Compound & Space group & Method & E$_{ads}$ of intact CH$_4$ with the calculation's own functional [eV] \\
\hline
(010) GaZrF$_7$ surface & Cmme, orthorhombic & r2SCAN & -0.25 \\